{"formula": "tetragonal BaTiO3", "sg": "P4mm", "case": "+0.8% uniaxial strain along [001]", "xc": "GW (G0W0@PBE)", "calculated bandgap energy [eV]": 3.35, "experiment": "unstrained BaTiO3 (P4mm): band gap = 3.15 eV"}